Computed values

Formula; Space group; System; Method; Result
Cd2SiO4; R-3; -; r²SCAN0; volume 15.0 Å³/atom
SnZn2CsP3; P4_2/mmc; -; HSE06; calculated direct band gap 0.43 eV
AlOs4Zr3; R-3m; (11-20) slab; r²SCAN; work function Φ 4.41 eV
MoSn4O11; P-1; (100) slab; r²SCAN; specific surface energy 0.71 J/m2